According to r²SCAN+U, MoO(SO₄) (P4/n, #85) has an enthalpy of formation of -1.7 eV atom⁻¹. At the an optimally tuned hybrid level, Ca₇Si₁₆O₃₉ (P3̄, #147) shows a calculated energy gap of 9.1 eV. According to r2SCAN, Ca₅Ga₂O₃N₂ (I4/mmm, #139) has a total magnetic moment per atom of 0.0 μB/atom. At the r²SCAN+rVV10 level, AlVAs₂O₆ (R3, #146) shows an enthalpy of formation of -2.2 eV atom⁻¹. At the r2SCAN level, Ti₄C₃N (R3̄m, #166) shows a V/N of 10 Å³/atom. According to r2SCAN, hexagonal lanthanum oxide(0001) (P3̄m1, #164) has a surface energy σ of 0.8 J m⁻². At the r2SCAN level, CaY₂S₃ (P6₃/mmc, #194) shows a modulus of rigidity of 52 GPa and a Young's modulus E of 129 GPa. At the r²SCAN+rVV10 level, CsSnCl3 (Pna21) shows an incompressibility of 15 GPa. At the r2SCAN level, Tc₇H (R3̄, #148) shows a modulus of rigidity of 156 GPa and a Young's modulus E of 401 GPa. According to a learned potential, quasi-harmonic to first order, on a structure that the potential relaxed and DFT didn't, Ti₂Cu₂B₃ (Cmcm, #63) has a coefficient of linear thermal expansion parallel to c at 300 K (machine learning force field) of 5.9 ×10⁻⁶ K⁻¹. At the PBEsol, with HSE06's band energies level, HfBr2 (P63/mmc) (carriers: holes) shows an acoustic-phonon contribution to the hole resistivity, to the nearest 5% of 15 % and a HSE06 valence-band density-of-states mass of 0.92 m0. According to r²SCAN+rVV10, the (0001) surface of WSeS (R3m) has a surface energy σ of 0.2 J m⁻². At the AMSET without the carriers' screening of phonons (r²SCAN's bands fitted to HSE06's, with spin-orbit coupling) level, PbSn₃Se₄ (P2₁/m, #11) (temperature: 900, bands: hse06, carriers: electrons, doping: 19) shows an n-type carrier mobility at 900 K computed with AMSET of 34 cm2/V·s, an AMSET electron mobility along the second-best axis at 900 K of 26 cm2/V·s, a ratio of POP to total scattering rate for electrons in the pristine crystal at T = 900 K of 90 %, a polar optical phonon scattering rate of electrons in the pure crystal at 900 K of 145.9 per ps, an AMSET carrier mobility at an n-type doping level of 10¹⁹ cm⁻³ and T = 900 K of 33 cm2/V·s and an electron conductivity σn at 900 K (10¹⁹ electrons/cm³, AMSET) of 53 S/cm. At the r2SCAN level, Zn4SeS3 (Amm2) shows a modulus of rigidity of 21 GPa and a Young's modulus E of 56 GPa. At the r2SCAN level, CaPb₂TeO₆ (P3̄, #147) shows a modulus of rigidity of 13 GPa and a Young's modulus E of 34 GPa. According to Boltzmann transport with scattering in proportion to the density of states (r²SCAN's bands fitted to HSE06's, with spin-orbit coupling), tungsten disilicide (C222, #21) has a Seebeck coefficient α (no doping, 600 K, 1/τ ∝ DOS) of -57 μV K⁻¹, an n-type Seebeck coefficient S (n = 10²⁰ cm⁻³, T = 600 K, scattering rate ∝ DOS) of -71 μV K⁻¹ and a Seebeck coefficient at 600 K and a hole concentration of 10²⁰ cm⁻³ (scattering rate proportional to the DOS) of 7 μV K⁻¹.